Simulation summary

interstitial O2 molecule in InGaZnO4 (amorphous, low density, 4.75 g/cm³), next to a void, where at charge 0 it settles as molecular O2 in the triplet state, both O atoms lacking bonds to metal cations by DD-PBE0 (remark: a learned potential made the glass; not checked against measurements, and a related check on crystals missed; one site in one model; includes a lasting rearrangement of the glass) => U_eff 0.53 eV
methylated amorphous SiO2 (a model of SiOCH), with 2.8 Si-CH3 and 1.4 OH per nm², methanethiol adsorbed, 1.45 nm² cell by transition-state theory on HSE06-D3(BJ)//r2SCAN+rVV10 (remark: not checked against measurements; one patch of a glass that a learned potential made; the slab may have a lower form) => Arrhenius desorption activation energy of the intact molecule at 250 °C 0.52 eV, log10(k_des/s⁻¹) for molecular desorption at 150 °C 9.4, log10(k_des/s⁻¹) for molecular desorption at 250 °C 10.6, log10(k_des/s⁻¹) for molecular desorption at 350 °C 11.4, log10(k_des/s⁻¹) for molecular desorption at 450 °C 11.9